NbIr3 [Pm-3m, No. 221], DFT-r2SCAN optimised crystal structure
functional: HSE06 + Boltzmann transport with a constant relaxation time
remark: the same calculation in r2SCAN missed its lab check on Hall coefficients for a constant mean free path
ordinary R_H at 295 K (low-field limit, negative if electron-like): 3.76 ×10⁻¹⁰ m³/C